Computed values

compound & space group & case & method & remark & result \\
\hline
wurtzite AlN with Zn on 8.33% of the cation sites and Hf on 8.33% of the cation sites & - & (0001) film at -1% biaxial strain, one quasi-random Al40Zn4Hf4N48 cell & r2SCAN+rVV10 & not checked against measurements & clamped static relative permittivity perpendicular to the c axis 8.41; low-frequency dielectric constant for E ∥ c, clamped cell 11.05 \\
monoclinic HfO2 & - & tin replacing hafnium (Sn_Hf), charge -1, spin 1/2, about C1 symmetry, nucleus: Sn with 6 O at 2.06 to 2.37 Å, part of the defect and with the most spin & PBEsol on HSE06 geometries & this charge is never the stable one; the isotropic part lacks core polarization & ¹¹⁹Sn isotropic hyperfine parameter -22808 MHz; anisotropic ¹¹⁹Sn hyperfine coupling constant b (A∥ = a + 2b) -57.6 MHz \\
OH-terminated amorphous TiO2 (4.1 OH nm⁻²) & - & reaction O-[C3H9Si]* + MoO2Cl2 → O-MoOCl2(O[C3H9Si])* at a full inhibitor layer of (dimethylamino)trimethylsilane (bound by SiMe3(NMe2) + H* → SiC3H9* + C2H7N; 3.4 per nm²), 1.46 nm² periodic slab model & ωB97M-V//r2SCAN+rVV10 & not checked against measurements; one patch of a glass that a learned potential made & TS energy relative to separated reactants 0.81 eV; reaction barrier from the adsorbed state 1.30 eV; ΔE, separated reactants → adsorbed products -0.52 eV \\
MgO (halite structure) & - & commensurate (001) film on VN, space group I4/mmm, indexed on the pseudocubic cell with a ≤ b & LDA & not checked against measurements & cell parameter a 4.045 Å; b lattice parameter 4.045 Å; c 4.235 Å; V_cell/Z 17.32 Å3 \\
bcc-Ta(110)/fcc-Al(111) heterostructure & - & stack order bottom → top, 5:6 coincidence-lattice match, strained by at most 2.3%, twist angle 19° between consecutive crystals' close-packed rows & r2SCAN + Landauer transport & this method missed its lab check; an idealized interface & specific resistance (resistance × area) 1.12 fΩ m²; average probability that an electron coming from the lower Ta is reflected 66.2 %; average electron reflection coefficient, incident from the top Al 60.5 %; Landauer conductance per unit area 0.5673 ×10¹⁵ S/m² \\
HfMo2 & Fd-3m & - & LAK & not checked against measurements & spin-summed Fermi surface area 24.7 Å⁻²; ⟨vF⟩ 6.68 ×10⁵ m/s; density of states at the Fermi level 0.456 states/(eV atom) \\
amorphous indium gallium zinc oxide with an atomic ratio of In:Ga:Zn = 1:3:2 & - & O atom (of those within 4 Å) whose 1s level changes most at an O vacancy (charge +2) & HSE06 on r2SCAN geometries & such values missed their lab check; a learned potential made the glass; some sites include a lasting rearrangement of the glass & average absolute ¹⁷O quadrupole coupling constant C_Q for 19 sites 4.48 MHz; smallest magnitude of C_Q = e²qQ/h for ¹⁷O among 19 sites 1.90 MHz; largest absolute ¹⁷O quadrupole coupling constant C_Q among 19 sites 6.62 MHz; spread (1 s.d.) in the absolute value of the nuclear quadrupole coupling constant C_Q of ¹⁷O among 19 sites 1.31 MHz; 5-site mean of the magnitude of C_Q = eQV_zz/h for O-17 bound to 2 Ga and 1 Zn 4.80 MHz; size of the quadrupole coupling C_Q of ¹⁷O (mean over the 3 sites where it's bonded to 3 Ga) 5.14 MHz \\
the reaction CCCHCHCC* → CHCHCC* + C2* on Mo(321) & - & - & RPBE//rev-vdW-DF2 & - & ETS − EIS, with the adsorbed reactant as initial state 1.11 eV \\
Mo vacancy near the interface of h-BN on monolayer MoS2 & - & in monolayer MoS2, 3.1 Å from interface 2, coordinated by 6 S & HISS & one site in one model; one charge is only metastable; the carrier is trapped on other atoms nearby; not converged with the cell's size; a broken-symmetry spin state; the same calculation in HSE06 missed its lab check & Fermi level at the +2/+1 charge-state crossover, relative to the monolayer MoS2 VBM -0.39 eV \\
amorphous In-Ga-Zn oxide (In:Ga:Zn = 2:1:1) & - & O atom (of a hydroxyl; neighbours Ga at 1.93 Å (which has 5 O), In at 2.08 Å (6 O); H at 0.979 Å; 0.98 Å from the defect) at interstitial H (charge -1; as a hydroxyl; nearest metals Ga at 2.4 Å, In at 2.7 Å, In at 2.9 Å, Zn at 2.9 Å and In at 3.1 Å) & r2SCAN ΔSCF & a learned potential made the glass; the structure isn't a minimum in HSE06; it may ionize in a larger cell; metals trap two of the electrons, and in HSE06 such forms are almost never as stable as charge +1; includes a lasting rearrangement of the glass; without the cell's charged background, about 0.2 eV higher per unit of positive charge & oxygen 1s core-level binding energy minus its mean value in the film without defects 1.19 eV \\
SiO2(101) (α-cristobalite, single SiOH: 4.9 nm⁻²) & - & N atom (in C9H22N3, which has no bond to the surface; bonded to H and 2 C) of reacted N,N'-diisopropyl-N'',N''-dimethylguanidine (turned into C9H22N3 (with H from the slab, with no bond to the surface)), adsorbate coverage of 0.61 per nm² & r2SCAN+rVV10 & other products may be lower & d_N-H 1.01 Å; shortest N–C bond length 1.35 Å; longest N–C bond length 1.47 Å; z − z(top heavy atom of the adsorbate-free surface) 2.1 Å \\
the second transition state in the aqueous cleavage of the Si-P bond of SiH2(OH)-PH2 (a cluster model of phosphorus-doped silicon) by water & - & 3 further explicit waters, in pure water, associative path; at this point: Si-P breaks and 3 H transfers & ωB97M-V/SMD//B3LYP-D4 & - & Wiberg bond index (WBI) for the Si-P bond to the departing group 0.56; IAO-derived charge of the silicon center 1.19 e; IAO charge q(P) of the leaving atom -0.34 e \\